Computed values

Within r2SCAN+rVV10, Al$_{2}$O$_{3}$-HfO$_{2}$-TiO$_{2}$ glass (molar ratio 48.1:28.1:23.7) (remark: a learned potential made the glass; this method failed its lab check; its conductivities tend to be low) is found to have a Allen-Feldman thermal conductivity at 300 K of 1.16 W/(m K) and a thermal diffusivity at 300 K of 0.456 mm²/s. W$_{70}$Pd$_{18}$Co$_{12}$ glass was studied in r2SCAN (remark: a learned potential made the glass; some cells are partly ordered; this method failed its lab check), where its vibrational thermal conductivity at 300 K equals 0.57 W/(m K). Within r2SCAN+rVV10, amorphous Zn42Ge25In17Al16 oxide (remark: a learned potential made the glass) is found to have a harmonic heat capacity (100 K) of 0.214 J/(g K), a harmonic heat capacity (150 K) of 0.311 J/(g K), a harmonic heat capacity (200 K) of 0.386 J/(g K), a harmonic heat capacity (250 K) of 0.444 J/(g K), a harmonic heat capacity (300 K) of 0.488 J/(g K) and a harmonic heat capacity (400 K) of 0.545 J/(g K). Ta$_{2}$O$_{5}$-HfO$_{2}$ glass (molar ratio 52.7:47.3) was studied in r2SCAN with HSE06's shift (remark: a learned potential made the glass), where its calculated Tauc gap equals 4.869 eV and its refractive index at 633 nm equals 2.056. Within r2SCAN+rVV10, amorphous Sn56In20Si15Ga9 oxide (remark: a learned potential made the glass; this method failed its lab check; its conductivities tend to be low) is found to have a Allen-Feldman thermal conductivity (600 K) of 0.841 W/(m K). Within HSE06, yttrium substituting for aluminum (YAl) in Al$_{50}$N$_{50}$ glass (mean over sites) (remark: this method failed its lab check in oxides; a learned potential made the glass; the carrier often lies away from the defect) is found to have a transition level above valence band (+1/0) of 0.58 eV, a transition level below conduction band (+1/0) of 2.94 eV, a transition level above valence band (0/-1) of 3.32 eV and a transition level below conduction band (0/-1) of 0.20 eV. Se$_{79}$As$_{16}$P$_{5}$ glass was studied in r2SCAN+rVV10 (remark: a learned potential made the glass; this method failed its lab check; its conductivities tend to be low), where its Allen-Feldman thermal conductivity (100 K) equals 0.125 W/(m K), its Allen-Feldman thermal conductivity (150 K) equals 0.131 W/(m K), its Allen-Feldman thermal conductivity (200 K) equals 0.133 W/(m K), its Allen-Feldman thermal conductivity (250 K) equals 0.134 W/(m K), its Allen-Feldman thermal conductivity (400 K) equals 0.136 W/(m K) and its Allen-Feldman thermal conductivity (500 K) equals 0.136 W/(m K). amorphous Al30Si30Y26P14 oxide was studied in r2SCAN+rVV10 (remark: a learned potential made the glass), where its electronic dielectric constant equals 2.74 and its static dielectric constant equals 8.11.